| compound | symmetry | theory | lowest optical phonon frequency at Γ (imaginary shown as negative) [cm^-1] |
|---|---|---|---|
| Cd2HgSe3 | I-4m2 | revPBE | 24.12 |